compound; symmetry; system; theory; mean transverse strain [%]
Hf2CoNiSi2; R3m; +1% uniaxial strain along [0001]; PBEsol; -0.373
Na5LiSe6; P-62m; -0.8% uniaxial strain along [001]; PBEsol; 0.196
HfS₂Se₂Zr; P-3m1; +3% uniaxial strain along [1-100]; PBE+D3(BJ); -0.518
AlCu₂InSe₄; P-3m1; +0.75% uniaxial strain along [11-20]; PBE; -0.187
S₂SeTeZn₄; P3m1; +1.5% uniaxial strain along [0001]; PBEsol; -0.367
CoNiRuSi₆; P3m1; +2% uniaxial strain along [1-100]; PBEsol; -0.697
CoNi₃Si₈; R-3m; +2% uniaxial strain along [100]; LDA; -0.627
NbReS₂Se₂; P-6m2; +2% uniaxial strain along [1-100]; r²SCAN+D3(BJ); -0.549
WMoN; I41md; +2% uniaxial strain along [110]; PBEsol; -0.630
Hf₂NbO₈Zr; P-4m2; +1.5% uniaxial strain along [110]; r2SCAN; -0.329
Ba2TiSnO6; P4/mmm; +2.4% uniaxial strain along [001]; PBE; -0.589
hcp Ni; -; +1.6% uniaxial strain along [1-100]; PBEsol; -0.463
O₄TiZr; I-4m2; +2.4% uniaxial strain along [110]; PBEsol; -0.988
Cd₃MgTe₄; P3m1; +3% uniaxial strain along [11-20]; PBE; -1.002
Ba₂O₆RuV; P4/mmm; +1% uniaxial strain along [110]; PBE; -0.223
C₃Ge₂HfSi₄; I-4m2; -2% uniaxial strain along [001]; PBEsol; 0.777
AlGaN₂; R3m; -0.75% uniaxial strain along [11-20]; PBEsol; 0.182
chalcopyrite BeSiN2; I-42d; +2.4% uniaxial strain along [001]; PBE; -0.677
anti-Ruddlesden–Popper Ca4As2O; I4/mmm; -1% uniaxial strain along [001]; PBEsol; 0.194
Au₃Co₂In₃; P3m1; -3% uniaxial strain along [0001]; rVV10; 1.471
HfO₃Sr; P4/mbm; +1.5% uniaxial strain along [110]; r2SCAN; -0.250
SnSi4Ge5; I-4; -0.8% uniaxial strain along [001]; r2SCAN; 0.216
AlN₃Sc₂; P-3m1; -1.6% uniaxial strain along [0001]; PBEsol; 0.291
TaW3S6Te2; P3m1; +1.5% uniaxial strain along [1-100]; PBE+D3(BJ); -0.369
N₂SSeSn; I-4m2; -1% uniaxial strain along [110]; PBEsol; 0.346
η-Hf3N2; R-3m; -1% uniaxial strain along [0001]; PBE; 0.253
h-BN; P63/mmc; -3% uniaxial strain along [11-20]; rev-vdW-DF2; 0.231
AlGa₂In₂N₅; R3m; +1% uniaxial strain along [11-20]; LDA; -0.250
TiCr3Al2C2; P3m1; +2.4% uniaxial strain along [11-20]; PBEsol; -0.511
GeHf₄O₁₆SiSn₂; P-4m2; -0.8% uniaxial strain along [110]; r2SCAN; 0.318
NiMoP2; P63/mmc; +1.2% uniaxial strain along [0001]; PBE; -0.382
Al₅Mg₂; I4/mmm; +2.4% uniaxial strain along [110]; PBEsol; -0.565